Task: estimate the MACE-MPA-0 (machine-learned potential) result for Ta3W2Nb in Cmm2 (remark: without LO-TO splitting).
Answer: highest zone-center phonon frequency 179 cm-1

Q: What does PET-MAD-S 1.6 (machine-learned potential) give for Rb<sub>2</sub>H<sub>2</sub>S in #15 (remark: without LO-TO splitting)?
A: The highest zone-center phonon frequency is 4386 cm-1.

Q: What does PBEsol give for ZrMoZn<sub>4</sub> in #216 (+0.5% biaxial strain parallel to (111)) (remark: without LO-TO splitting)?
A: The highest zone-center phonon frequency is 325 cm-1.

Task: estimate the r²SCAN result for Hf<sub>3</sub>TiIn in #44 (remark: without LO-TO splitting).
Answer: highest zone-center phonon frequency 218 cm-1